DFT results

We ran SG4 on Ba4 Pt1 (Pm-3m, No. 221) and found that its min. optical phonon freq. at Γ (imag. as negative) is 41.93 cm-1. We ran SevenNet-0 (machine-learned potential) on L12 TiIr3 (ε_biax = +2% in the (001) plane, all other strains zero) and found that its min. optical phonon freq. at Γ (imag. as negative) is 63.52 cm-1. When Ba1 Br6 Cd1 Sr1 (Imm2, No. 44) is calculated with vdW-DF2, the min. optical phonon freq. at Γ (imag. as negative) is -42.47 cm-1. When Al1 Cu4 Ti1 (F-43m, No. 216) is calculated with DFT-PBEsol, the min. optical phonon freq. at Γ (imag. as negative) is 66.10 cm-1, the electron-phonon coupling constant λ is 0.423 and the electron mean free path at 300 K is 3.209 nm.